Calculated properties

We ran r2SCAN on MoMnAs2 [Pmn21] and found that its formation energy is -0.34 eV/atom. When the (10-11) surface of TmPt<sub>2</sub>B [No. 180] is calculated with r2SCAN, the surface energy is 1.92 J/m2. When the (20-1) surface of Ca<sub>2</sub>ZnSi [No. 11] is calculated with r2SCAN, the work function is 2.76 eV. When Cs<sub>2</sub>B<sub>12</sub>I<sub>12</sub> [No. 148] is calculated with r2SCAN, the bulk modulus is 7 GPa. When the (01-15) surface of MnIr<sub>2</sub>Al<sub>4</sub> [No. 166] is calculated with r2SCAN, the work function is 4.67 eV. We ran PBEsol on Zr<sub>5</sub>H<sub>8</sub> [No. 87] and found that its volume is 10.2 Å³/atom. When BaW<sub>2</sub>TeO<sub>9</sub> [No. 4] is calculated with r2SCAN, the formation energy is -2.29 eV/atom. When Ag<sub>3</sub>SbS<sub>4</sub> [No. 121] is calculated with HSE06, the net magnetic moment is 0.00 μB/atom.